Simulation summary

Task: estimate the r²SCAN-L result for intermetallic FeCo4Pd3Pt2 (Pmmm).
Answer: magnetization M 1.23 μB/atom

Task: estimate the HSE12 result for the (110) surface of Mn2Ag2AsS6 (C2/m) (5.1 Å film) (remark: not the ground state).
Answer: magnetization M 0.82 μB/atom

Q: What does LDA give for the (101) surface of Cs2VCl4Br2 (I4/mmm) (11.9 Å film)?
A: The magnetization M is 0.11 μB/atom.

Q: What does r²SCAN+rVV10 give for a (001) slab of GdFeO3-type bismuth manganite (slab thickness = 5.4 Å)?
A: The magnetization M is 0.80 μB/atom.

Q: What does HSE06 give for a (100) slab of Pb2HfRuO6 (lead hafnium ruthenium oxide) (I4/m) (slab thickness = 8.5 Å)?
A: The magnetization M is 0.20 μB/atom.

Q: What does HISS give for EuCo2P2 (europium cobalt phosphide) (I4/mmm)?
A: The magnetization M is 1.75 μB/atom.

Task: estimate the GGA-PBEsol result for the (10-11) surface of Co7Pt6 (R-3m) (8.1 Å film).
Answer: magnetization M 1.20 μB/atom

Q: What does GGA-PBEsol give for a (110) slab of intermetallic Ti5NiGa4 (P4/mmm) (slab thickness = 3.9 Å)?
A: The magnetization M is 0.40 μB/atom.

Q: What does GGA-PBEsol give for the (001) surface of IrCo6Ni5 (Immm) (15.7 Å film)?
A: The magnetization M is 1.19 μB/atom.

Q: What does r²SCAN give for intermetallic MgGdAg (P-62m) (remark: not the ground state; doubtful: it relaxed to a cell whose proportions differ from the given one's by over 8%)?
A: The magnetization M is 2.70 μB/atom.

Task: estimate the HSE12s result for a thin (10-10)-oriented layer of intermetallic Fe6Co5Ni (~10 Å thick ({211} of the parent cubic lattice)).
Answer: magnetization M 2.53 μB/atom

Q: What does GGA-PBEsol give for a (11-20) film of KIrF6 (about 8 Å thick (on the ordered crystal's own axes))?
A: The magnetization M is 0.25 μB/atom.

Task: estimate the GGA-PBEsol result for intermetallic HoTl3 (Pm-3m).
Answer: magnetization M 0.91 μB/atom

Q: What does HSEsol give for S3 Se5 Sn3 V1 (Pm)?
A: The magnetization M is 0.08 μB/atom.

Q: What does GGA-PBEsol give for MoFe4 (I4/m)?
A: The magnetization M is 1.63 μB/atom.

Q: What does GGA-PBEsol give for intermetallic Mn2Hg5 (P4/mbm)?
A: The magnetization M is 1.06 μB/atom.

Q: What does vdW-DF-C09 give for the (100) surface of FeRh2Pt (I-4m2) (7.6 Å film)?
A: The magnetization M is 1.00 μB/atom.

Q: What does LDA give for intermetallic Mn3Sn (P6_3/mmc)?
A: The magnetization M is 1.09 μB/atom.

Q: What does HSE06 give for a thin (010)-oriented layer of chromia (Cr2O3) (approximately 8 Å thick, with Mn on the outermost Cr sites)?
A: The magnetization M is 1.40 μB/atom.

Task: estimate the r²SCAN+D3(BJ)-ATM result for a (001) slab of vanadium(III) oxyfluoride (VOF) (P4_12_12) (slab thickness = 6.1 Å).
Answer: magnetization M 0.67 μB/atom

Q: What does TASK give for Li3 Na3 Ni1 O6 Zn2 (P31m)?
A: The magnetization M is 0.13 μB/atom.

Q: What does GGA-PBEsol give for the (10-10) surface of Er (P63/mmc) (6.1 Å film) (remark: doubtful)?
A: The magnetization M is 2.57 μB/atom.

Q: What does r²SCAN give for intermetallic CoPt6Ni5 (Cmmm)?
A: The magnetization M is 0.76 μB/atom.

Task: estimate the r²SCAN result for Ag3MnF7 (silver manganese fluoride) (Cm).
Answer: magnetization M 0.27 μB/atom

Q: What does PBEsol+SOC give for lithium hexachloroiridate(IV) (Li2IrCl6) (R-3)?
A: The magnetization M is 0.03 μB/atom.

Task: estimate the HSE06 result for a (11-20) slab of InCdTiCl6 (indium cadmium titanium chloride) (P312) (slab thickness = 6.6 Å).
Answer: magnetization M 0.11 μB/atom

Task: estimate the BLYP result for tetragonal MnRh2Sb.
Answer: magnetization M 1.06 μB/atom

Task: estimate the HSE06 result for a thin (100)-oriented layer of YbRu2Si2 (ytterbium ruthenium silicide) (approximately 8 Å thick, with Fe on the outermost Ru sites).
Answer: magnetization M 0.53 μB/atom

Q: What does HSE06 give for intermetallic Co4Pd (R-3m)?
A: The magnetization M is 1.62 μB/atom.

Q: What does PBEsol+SOC give for a (010) slab of B3 C2 Gd2 (Cmmm) (slab thickness = 13.6 Å)?
A: The magnetization M is 2.00 μB/atom.

Task: estimate the HSE06 result for the (100) surface of Zr2Co2Au (P4/mbm) (3.4 Å film).
Answer: magnetization M 0.22 μB/atom

Q: What does r²SCAN give for a (100) slab of intermetallic CoPt4Ni4 (I4/mmm) (slab thickness = 11.9 Å)?
A: The magnetization M is 0.81 μB/atom.